## diamond cubic Si [Fd-3m], S on Si's site next to Se on Si's site, in its lowest form at each charge
HSE06 results
hydrostatic strain-induced shift in formation energy for charge state q = 0 at ΔV/V = -1.5%: 26 meV
hydrostatic strain-induced shift in formation energy for charge state q = 0 at ΔV/V = +1.5%: -30 meV
ΔE$_{f}$ at -2% biaxial strain in the (001) plane, lowest-energy defect orientation, q = 0: -78 meV
formation enthalpy change of the defect in charge state 0 with uniaxial loading along [110] to -1% strain, preferred orientation: -36 meV
formation enthalpy change of the defect in charge state 0 with uniaxial loading along [110] to +1% strain, preferred orientation: -38 meV

## wurtzite gallium nitride [P6$_{3}$mc], Mn–As complex (MnGa–AsN), minimum-energy configuration at every charge state
HSE06 results
remark: not checked against measurements
hydrostatic strain-induced shift in formation energy for charge state q = 0 at ΔV/V = -1.5%: 319 meV
hydrostatic strain-induced shift in formation energy for charge state q = 0 at ΔV/V = +1.5%: -313 meV
formation enthalpy change of the defect in charge state 0 with -2% equibiaxial strain in the (001) plane: 892 meV
formation enthalpy change of the defect in charge state 0 with +2% equibiaxial strain in the (001) plane: -865 meV
formation enthalpy change of the defect in charge state 0 with uniaxial loading along [100] to -1% strain, preferred orientation: 147 meV
formation enthalpy change of the defect in charge state 0 with uniaxial loading along [100] to +1% strain, preferred orientation: -152 meV

## 3C-silicon carbide [F$\bar{4}$3m], vacancy–C complex (VSi–CSi), minimum-energy configuration at every charge state
HSE06 results
remark: the spin is unsure; not checked against measurements
ΔE$_{form}$ at ε$_{vol}$ = -1.5% (hydrostatic), q = -1, E$_{F}$ at VBM: -175 meV
ΔE$_{form}$ at ε$_{vol}$ = +1.5% (hydrostatic), q = -1, E$_{F}$ at VBM: 155 meV
ΔE$_{f}$ at -2% biaxial strain in the (001) plane, lowest-energy defect orientation, q = -1, E$_{F}$ = E$_{VBM}$: -505 meV
ΔE$_{f}$ at +2% biaxial strain in the (001) plane, lowest-energy defect orientation, q = -1, E$_{F}$ = E$_{VBM}$: -25 meV
strain-induced shift in formation energy for the lowest-energy defect orientation, uniaxial stress along [110], -1% strain, q = -1, E$_{F}$ = E$_{VBM}$: -183 meV
strain-induced shift in formation energy for the lowest-energy defect orientation, uniaxial stress along [110], +1% strain, q = -1, E$_{F}$ = E$_{VBM}$: -27 meV

## zinc-blende GaP [F-43m], Au on Ga's site, in its lowest form at each charge
HSE06 results
remark: not checked against measurements
ΔE$_{form}$ at ε$_{vol}$ = -1.5% (hydrostatic), q = -2, E$_{F}$ at VBM: 29 meV
ΔE$_{form}$ at ε$_{vol}$ = +1.5% (hydrostatic), q = -2, E$_{F}$ at VBM: -30 meV
ΔE$_{f}$ at -2% biaxial strain in the (001) plane, lowest-energy defect orientation, q = -2, E$_{F}$ = E$_{VBM}$: -128 meV
ΔE$_{f}$ at +2% biaxial strain in the (001) plane, lowest-energy defect orientation, q = -2, E$_{F}$ = E$_{VBM}$: -329 meV
strain-induced shift in formation energy for the lowest-energy defect orientation, uniaxial stress along [110], -1% strain, q = -2, E$_{F}$ = E$_{VBM}$: -111 meV
strain-induced shift in formation energy for the lowest-energy defect orientation, uniaxial stress along [110], +1% strain, q = -2, E$_{F}$ = E$_{VBM}$: -80 meV

## cubic scandium oxide [Ia$\bar{3}$], N–Al complex (NO–AlSc), minimum-energy configuration at every charge state
HSE06 results
remark: the pair may not be bound; not checked against measurements
ΔE$_{form}$ at ε$_{vol}$ = -1.5% (hydrostatic), q = -1, E$_{F}$ at VBM: -83 meV
ΔE$_{form}$ at ε$_{vol}$ = +1.5% (hydrostatic), q = -1, E$_{F}$ at VBM: 76 meV
ΔE$_{f}$ at -2% biaxial strain in the (001) plane, lowest-energy defect orientation, q = -1, E$_{F}$ = E$_{VBM}$: -204 meV
ΔE$_{f}$ at +2% biaxial strain in the (001) plane, lowest-energy defect orientation, q = -1, E$_{F}$ = E$_{VBM}$: 9 meV
strain-induced shift in formation energy for the lowest-energy defect orientation, uniaxial stress along [110], -1% strain, q = -1, E$_{F}$ = E$_{VBM}$: -55 meV
strain-induced shift in formation energy for the lowest-energy defect orientation, uniaxial stress along [110], +1% strain, q = -1, E$_{F}$ = E$_{VBM}$: -14 meV

## monoclinic zirconia [P2$_{1}$/c], F–Sr complex (F$_\text{i}$–Sr$_\text{Zr}$), minimum-energy configuration at every charge state
HSE06 results
remark: not checked against measurements
ΔE$_{form}$ at ε$_{vol}$ = -1.5% (hydrostatic), q = -3, E$_{F}$ at VBM: 318 meV
ΔE$_{form}$ at ε$_{vol}$ = +1.5% (hydrostatic), q = -3, E$_{F}$ at VBM: -265 meV
ΔE$_{form}$ (+2% biaxial strain, (001) plane, q = -3, E$_{F}$ at VBM): -553 meV
formation energy relative to the unstrained crystal at -1% strain under [100] uniaxial stress, charge -3, Fermi energy at the valence band edge: 141 meV
formation energy relative to the unstrained crystal at +1% strain under [100] uniaxial stress, charge -3, Fermi energy at the valence band edge: -138 meV

## alpha-quartz silica, P–Mg complex (PSi–MgSi), minimum-energy configuration at every charge state
HSE06 results
remark: the supercell may bias an open shell's anisotropy; not checked against measurements
hydrostatic strain-induced shift in formation energy for charge state q = 0 at ΔV/V = -1.5%: 26 meV
hydrostatic strain-induced shift in formation energy for charge state q = 0 at ΔV/V = +1.5%: -25 meV
formation enthalpy change of the defect in charge state 0 with -2% equibiaxial strain in the (001) plane: 72 meV
formation enthalpy change of the defect in charge state 0 with +2% equibiaxial strain in the (001) plane: -74 meV
formation enthalpy change of the defect in charge state 0 with uniaxial loading along [100] to -1% strain, preferred orientation: -24 meV
formation enthalpy change of the defect in charge state 0 with uniaxial loading along [100] to +1% strain, preferred orientation: -48 meV

## m-hafnium oxide, W–Ca complex (WHf–CaHf), minimum-energy configuration at every charge state
HSE06 results
remark: the supercell may bias an open shell's anisotropy; not checked against measurements
ΔE$_{form}$ at ε$_{vol}$ = -1.5% (hydrostatic), q = -2, E$_{F}$ at VBM: 135 meV
ΔE$_{form}$ at ε$_{vol}$ = +1.5% (hydrostatic), q = -2, E$_{F}$ at VBM: -104 meV
ΔE$_{form}$ (-2% biaxial strain, (001) plane, q = -2, E$_{F}$ at VBM): 362 meV
ΔE$_{form}$ (+2% biaxial strain, (001) plane, q = -2, E$_{F}$ at VBM): -306 meV
formation energy relative to the unstrained crystal at -1% strain under [100] uniaxial stress, charge -2, Fermi energy at the valence band edge: 117 meV
formation energy relative to the unstrained crystal at +1% strain under [100] uniaxial stress, charge -2, Fermi energy at the valence band edge: -118 meV

## beta-silicon nitride, O–Hf complex (O$_\text{i}$–Hf$_\text{Si}$), minimum-energy configuration at every charge state
HSE06 results
remark: not checked against measurements
ΔE$_{form}$ at ε$_{vol}$ = -1.5% (hydrostatic), q = -2, E$_{F}$ at VBM: 349 meV
ΔE$_{form}$ at ε$_{vol}$ = +1.5% (hydrostatic), q = -2, E$_{F}$ at VBM: -360 meV
ΔE$_{form}$ (+2% biaxial strain, (001) plane, q = -2, E$_{F}$ at VBM): -782 meV
strain-induced shift in formation energy for the lowest-energy defect orientation, uniaxial stress along [100], -1% strain, q = -2, E$_{F}$ = E$_{VBM}$: -27 meV
strain-induced shift in formation energy for the lowest-energy defect orientation, uniaxial stress along [100], +1% strain, q = -2, E$_{F}$ = E$_{VBM}$: -224 meV

## ordered Hf$_{0.5}$Zr$_{0.5}$O$_{2}$ [Pc], Ti–Al complex (TiHf–AlZr), alloy with ordered site occupancies, energetically preferred defect structure taken separately for each charge
HSE06 results
remark: the pair may not be bound; the supercell may bias an open shell's anisotropy; not checked against measurements
ΔE$_{form}$ at ε$_{vol}$ = -1.5% (hydrostatic), q = -3, E$_{F}$ at VBM: 54 meV
ΔE$_{form}$ at ε$_{vol}$ = +1.5% (hydrostatic), q = -3, E$_{F}$ at VBM: -61 meV
ΔE$_{form}$ (-2% biaxial strain, (001) plane, q = -3, E$_{F}$ at VBM): -84 meV
ΔE$_{form}$ (+2% biaxial strain, (001) plane, q = -3, E$_{F}$ at VBM): -101 meV
formation energy relative to the unstrained crystal at -1% strain under [100] uniaxial stress, charge -3, Fermi energy at the valence band edge: -18 meV
formation energy relative to the unstrained crystal at +1% strain under [100] uniaxial stress, charge -3, Fermi energy at the valence band edge: -9 meV

## diamond-cubic germanium, divacancy (V2) (VGe–VGe), minimum-energy configuration at every charge state
HSE06 results
remark: the spin is unsure
ΔE$_{form}$ at ε$_{vol}$ = -1.5% (hydrostatic), q = -3, E$_{F}$ at VBM: -210 meV
ΔE$_{form}$ at ε$_{vol}$ = +1.5% (hydrostatic), q = -3, E$_{F}$ at VBM: 169 meV
ΔE$_{f}$ at -2% biaxial strain in the (001) plane, lowest-energy defect orientation, q = -3, E$_{F}$ = E$_{VBM}$: -858 meV
ΔE$_{f}$ at +2% biaxial strain in the (001) plane, lowest-energy defect orientation, q = -3, E$_{F}$ = E$_{VBM}$: -384 meV
strain-induced shift in formation energy for the lowest-energy defect orientation, uniaxial stress along [110], -1% strain, q = -3, E$_{F}$ = E$_{VBM}$: -374 meV
strain-induced shift in formation energy for the lowest-energy defect orientation, uniaxial stress along [110], +1% strain, q = -3, E$_{F}$ = E$_{VBM}$: -92 meV

## wurtzite ZnO [P63mc], Cu on Zn's site next to interstitial Zn, in its lowest form at each charge
HSE06 results
remark: not checked against measurements
ΔE$_{form}$ at ε$_{vol}$ = -1.5% (hydrostatic), q = +1, E$_{F}$ at VBM: 222 meV
ΔE$_{form}$ at ε$_{vol}$ = +1.5% (hydrostatic), q = +1, E$_{F}$ at VBM: -216 meV
ΔE$_{form}$ (-2% biaxial strain, (001) plane, q = +1, E$_{F}$ at VBM): 262 meV
ΔE$_{form}$ (+2% biaxial strain, (001) plane, q = +1, E$_{F}$ at VBM): -298 meV
strain-induced shift in formation energy for the lowest-energy defect orientation, uniaxial stress along [100], -1% strain, q = +1, E$_{F}$ = E$_{VBM}$: 44 meV
strain-induced shift in formation energy for the lowest-energy defect orientation, uniaxial stress along [100], +1% strain, q = +1, E$_{F}$ = E$_{VBM}$: -28 meV